Calculations on Mg on Hf's site next to Ta on Hf's site in HfO2 (Pca21) (charge 0, spin 1/2, about C1 symmetry, nucleus: O with 1 Mg at 2.10 Å and 2 Hf at 2.24 Å, with the most spin) with r²SCAN on HSE06 geometries (remark: this charge is never the stable one; the electron may be partly the host's own) yield an oxygen-17 quadrupole coupling constant (QCC) of -12.9 MHz and a net unpaired spin inside the atomic Voronoi polyhedron of 0.769 electrons.

With r²SCAN on HSE06 geometries, we obtain for a Ru dopant on a Zr site (Ru_Zr) in m-ZrO₂ (charge -1, spin 1/2, about C1 symmetry, nucleus: O with 3 Zr at 2.13 to 2.28 Å and 1 Ru at 2.23 Å, 2.23 Å from the atom with the most spin) an oxygen-17 quadrupole coupling constant (QCC) of -2.03 MHz and a net unpaired spin inside the atomic Voronoi polyhedron of 0.013 electrons.

With r²SCAN on HSE06 geometries, we obtain for a Ta interstitial (Taᵢ) in alpha-Al₂O₃ (R3̄c, #167) (charge 0, spin 1/2, about C1 symmetry, nucleus: O with 3 Al at 1.81 to 1.93 Å and 1 Ta at 2.18 Å, 2.18 Å from the atom with the most spin) (remark: the sign means little, as η is near 1) an oxygen-17 quadrupole coupling constant (QCC) of -1.34 MHz.